Zr₄MoIr₃ (space group No. 139) by DFT (r2SCAN) -> nearest neighbours (Zr–Ir) 2.85 Å, nearest neighbours (Zr–Mo) 2.85 Å
Sr₃In₂Ge₄ (space group No. 12) by DFT (r2SCAN) -> nearest neighbours (Ge–Ge) 2.66 Å, nearest neighbours (In–Ge) 2.69 Å, nearest neighbours (Sr–Ge) 3.07 Å
CsBa₂NpO₅ (space group No. 71) by DFT (r2SCAN) -> energy above hull 0.0 meV/atom, cohesive energy 5.56 eV/atom, density 6.64 g/cm³, formation energy with spin-orbit coupling -2.980 eV/atom
ScNb2Pd9 (space group P4/mmm) by DFT (r2SCAN) -> volume 15.4 Å³ per atom
TmPdIn (space group No. 189) by DFT (r2SCAN) -> mean Bader basin volume (Tm) 16.1 Å³, mean Bader basin volume (Pd) 24.2 Å³, mean Bader basin volume (In) 22.7 Å³
YbAgSi (space group No. 189) by DFT (r2SCAN) -> absorption of a small sphere in water (400 to 700 nm) 14 μm²/μm³, absorption of a small sphere in water (700 to 1350 nm) 9.1 μm²/μm³
potassium copper phosphate (space group No. 4) by DFT (r2SCAN) -> bulk modulus 54 GPa
LaPt₂Ga₅ (space group No. 71) by DFT (r2SCAN) -> elastic constant (C44) 41.8 GPa, elastic constant (C55) 42.2 GPa, elastic constant (C66) 56.5 GPa
Rb₄Y₃USe₈ (space group No. 166) by r²SCAN+rVV10 shifted to the HSE06 gap -> calculated onset above band gap 0.00 eV, onset of direct absorption at 10 per μm 3.97 eV, direct absorption at 589 nm 3.5 per μm, efficiency of an ideal solar cell 0.5 μm thick by direct absorption 32.0 %
β-sodium ferrite by r²SCAN+U -> mean Bader charge (Na) 0.87 e, mean Bader charge (Fe) 1.78 e, mean Bader charge (O) -1.33 e
CaLa2N (space group P-3m1) by r²SCAN+rVV10 -> magnetic moment 0.23 μB per atom
W₃O₈ (space group No. 65) by r²SCAN+U -> mean Bader charge (W) 3.05 e, mean Bader charge (O) -1.15 e
K₄Ce₃BiSe₈ (space group No. 166) by r²SCAN+rVV10 -> mean Bader basin volume (K) 21.6 Å³, mean Bader basin volume (Ce) 21.5 Å³, mean Bader basin volume (Bi) 24.2 Å³, mean Bader basin volume (Se) 39.8 Å³
RbZnP₃O₉ (space group No. 155) by r²SCAN shifted to the HSE06 gap -> onset of direct absorption at 1 per μm 7.41 eV, calculated onset above band gap 0.50 eV, onset of direct absorption at 10 per μm 8.71 eV, direct absorption at 589 nm 0.00 per μm, efficiency of an ideal solar cell 0.5 μm thick by direct absorption 0.0 %
C₁₁H₁₀N₂O₅ (space group No. 2) by r²SCAN+rVV10 -> electron effective mass 5.20 electron masses
Ba2Zn6Ga3 (space group P-62m) by DFT (r2SCAN) -> width of hyperbolic range 0.00 eV, mean interband ε2 from 800 to 2500 nm 42